First-principles data

crystal, space group, case, theory, remark, result
N on O's site in amorphous In-Ga oxide (In:Ga = 1:5), -, "at an O site originally bonded to Ga at 1.83 Å, Ga at 1.85 Å, In at 2.13 Å", DD-PBE0, "a learned potential made the glass; not checked against measurements, and a related check on crystals missed; one site in one model", transition level (1+/1-) below Ec 1.94 eV; transition level (1+/1-) above Ev 2.52 eV
clean Mo(110) surface, -, "surface Mo atom (bonded to 10 Mo, and to Al of the adsorbate; level with the adsorbate-free surface's top heavy atom; one of 3 alike) beside reacted AlHMe2 (split into CH3Al (on Mo), H (on Mo) and CH3 (on Mo)), θ = 0.89 nm⁻²", r²SCAN ΔSCF on r²SCAN+rVV10 geometries, "its lab check passed, but had no case like this; other products may be lower", "EB(Mo 3d5/2) (EF = 0, calibrated to one experimental line) 227.54 eV; Mo 3d5/2 CLS relative to the substrate component -0.36 eV; ΔBE_initial(Mo 3d5/2) vs. substrate peak -0.30 eV; final-state contribution to the Mo 3d5/2 core-level shift relative to the substrate peak -0.06 eV"
gas-phase dissociative ionization e⁻ + Co(MeCp) → Co⁺ + MeCp + 2 e⁻, -, -, r²SCAN-D4//ωB97X-D3(BJ), not checked against measurements, thermochemical reaction threshold ΔE(0 K) 10.69 eV
elementary step Al(CH2CHCH2)(C2H5)* → Al(C2H5)* + CH2CHCH2* on CoAl(110) with mixed Al/Co termination, -, -, rev-vdW-DF2, this method missed its lab check, energy barrier for the surface reaction from the adsorbed initial state 0.18 eV
α-Al2O3, R-3c, "interstitial Zn, charge +2, no free-carrier scattering, 1e20 defects/cm³", r²SCAN + T-matrix and Boltzmann transport, this method missed its lab check on dopants that give free carriers; the defect's scattering is probably a little low, average inverse relaxation time for phonon-defect scattering at 2 THz 1.5 ns⁻¹; average inverse relaxation time for phonon-defect scattering at 3 THz 8.9 ns⁻¹; average inverse relaxation time for phonon-defect scattering at 4 THz 89 ns⁻¹; average inverse relaxation time for phonon-defect scattering at 6 THz 170 ns⁻¹; average inverse relaxation time for phonon-defect scattering at 8 THz 190 ns⁻¹; average inverse relaxation time for phonon-defect scattering at 12 THz 190 ns⁻¹
abstraction SiH(CH3)3(g) + O(g) → SiH(CH2)(CH3)2(g) + OH(g), -, -, PBE0-D3(BJ)//ωB97X-D3(BJ), -, ΔH of reaction at 298 K -11.7 kJ mol⁻¹
hydroxylated low-cristobalite SiO2(101) with 4.9 non-geminal silanols per nm², -, "etch step (*NH)2(*O)SiF + CH3F(g) → (*NH)(*O)SiF2 + *NH(CH3) (CH3F breaking the Si-N back bond; NH in place of two of the site's O neighbours), lateral cell area of 1.63 nm²", r²SCAN+rVV10, -, "d_Si-F (new bond, product) 1.61 Å; d_N-C (new bond, product) 1.47 Å"
the gas-phase ion-pair formation e⁻ + GaHFCl → GaFCl⁺ + H⁻ + e⁻, -, -, PBE0-D3(BJ)//ωB97X-D3(BJ), not checked against measurements, thermochemical reaction threshold ΔE(0 K) 11.28 eV
electron attachment to an isolated AlCl(NCO) molecule with dissociation into neutral AlCl and the NCO⁻ anion, -, -, CCSD(T)//ωB97X-D3(BJ), not checked against measurements, thermochemical reaction threshold ΔE(0 K) -0.45 eV
amorphous Ga-Zn-O with Ga:Zn = 1:2, -, "O atom (bonded to 1 Ga and 3 Zn; to 1 Ga and 2 Zn without the defect; 3.13 Å from the defect) at an O vacancy (charge 0; the missing O was bonded to 2 Ga and 2 Zn; nearest metals Ga at 1.6 Å, Ga at 1.7 Å, Zn at 2.6 Å, Zn at 2.8 Å and Zn at 3.3 Å)", LAK on r²SCAN geometries, such values missed their lab check; a learned potential made the glass; includes a lasting rearrangement of the glass, NQCC C_Q for ¹⁷O -1.87 MHz
gas-phase dissociative ionization e⁻ + Hf(NEtMe)4 → Hf(NEtMe)3 + NEtMe⁺ (rearranged) + 2 e⁻, -, -, B2GP-PLYP-D3(BJ)//ωB97X-D3(BJ), not checked against measurements, thermochemical reaction threshold ΔE(0 K) 9.38 eV
reaction Ru(EtCp)(dmpd)* → Ru(CH3C(CH)CHC(CH2)CH3)(EtCp)* + H* on Ru(0001) precovered with 0.6 (EtCp) per nm², -, "1.59 nm² cell, dmpd: 2,4-dimethylpentadienyl", RPBE//rev-vdW-DF2, any barrier to entering the layer is left out, transition-state energy referenced to the vapor-phase reactant 1.98 eV
CH3CH2CH2 on Co/Si-terminated CoSi2(110), -, -, rev-vdW-DF2, this method missed its lab check, formation energy referenced to gas-phase CH4 and H2 1.29 eV
gaseous NbO(NH2), -, name: amidooxoniobium, ωB97M-V//ωB97X-D3(BJ), not checked against measurements; a ground state's spin is unsure, adiabatic electron affinity (AEA) 0.99 eV; negative-ion vertical detachment energy 1.14 eV
Si-terminated HfSi(210) slab (bulk axes b < c < a) with adsorbed cyclic CCHCHCHCH, -, -, r²SCAN+rVV10//rev-vdW-DF2, the same calculation in rev-vdW-DF2 missed its lab check, formation energy referenced to gas-phase CH4 and H2 5.39 eV
fluorinated m-HfO2(-111) (18.3 F/nm²) with adsorbed NH2, -, "molecular adsorption, coverage 0.76 nm⁻²", RPBE-D3//r²SCAN+rVV10, "not checked against measurements; the surface is metastable, as it has a lower form; a bond of the surface opens", "E_slab+ads − E_slab − E_ads,free -0.83 eV"